Calculated properties

formula  case  theory  remark  initial-state Ga 1s core-level shift (CLS) from the mean Ga binding energy in the defect-free film [eV]  initial-state chemical shift of the Ga 1s XPS binding energy from the same atom's defect-free value [eV]
underdense amorphous InGaZnO4 of density 5.53 g/cm³  Ga atom (bonded to 5 O; 3.67 Å from the defect) at an O vacancy holding one H (charge -1; as H on metal; the missing O was bonded to 1 Ga and 3 Zn; nearest metals Zn at 2.0 Å, Ga at 2.2 Å, Zn at 2.5 Å, Zn at 2.5 Å and Zn at 2.7 Å)  r2SCAN meta-GGA  not checked against measurements; a learned potential made the glass; it may ionize in a larger cell; metals trap two of the electrons, and in HSE06 such forms are almost never as stable as charge +1; without the cell's charged background, about 0.2 eV higher per unit of positive charge; with the core hole its sign may differ  -0.51  -0.15